DFT results

freestanding Hf0.5Zr0.5O2 membrane with (010) faces and 6 cation layers, derived from the monoclinic P21/c polymorph, Hf and Zr in alternate planes, at -1.5% biaxial strain, bare / r2SCAN+rVV10 (remark: not checked against measurements) / cation layer 1 effective coordination number (layers numbered from the higher-vacuum-level side): 5.2 / cation layer 2 effective coordination number (layers numbered from the higher-vacuum-level side): 6.5 / cation layer 3 effective coordination number (layers numbered from the higher-vacuum-level side): 6.6 / cation layer 4 effective coordination number (layers numbered from the higher-vacuum-level side): 6.6 / cation layer 5 effective coordination number (layers numbered from the higher-vacuum-level side): 6.4 / cation layer 6 effective coordination number (layers numbered from the higher-vacuum-level side): 5.2
T-phase (P42/nmc) ZrO2 (001) film with 6 layers of metal ions and vacuum on both sides, indexed on a 3.6 × 3.6 × 5.2 Å cell, with 2 HCl taken up on each face per 26 Å² cell / r2SCAN+rVV10 (remark: not checked against measurements) / effective coordination number (ECN) in cation layer 1 from the surface, top and bottom averaged: 6.2 / effective coordination number (ECN) in cation layer 2 from the surface, top and bottom averaged: 6.7 / effective coordination number (ECN) in cation layer 3 from the surface, top and bottom averaged: 6.7
T-phase (P42/nmc) HfO2 (110) film with 6 layers of metal ions and vacuum on both sides, indexed on a 3.6 × 3.6 × 5.2 Å cell, at -1.5% biaxial strain, bare / r2SCAN+rVV10 (remark: not checked against measurements; it may have no barrier to the lower form; only metastable) / effective coordination number (ECN) in cation layer 1 from the surface, top and bottom averaged: 4.9 / effective coordination number (ECN) in cation layer 2 from the surface, top and bottom averaged: 6.5 / effective coordination number (ECN) in cation layer 3 from the surface, top and bottom averaged: 6.9